gaseous In(NH2NH); ωB97X-D3(BJ); dipole moment 1.26 D
gaseous Pr(diglyme)(hfac)3, from the P21/c polymorph, 4 formula units per primitive cell, treated with an ordered model of its disorder; rev-vdW-DF2; dipole moment 8.97 D; mean Pr-O bond length 2.514 Å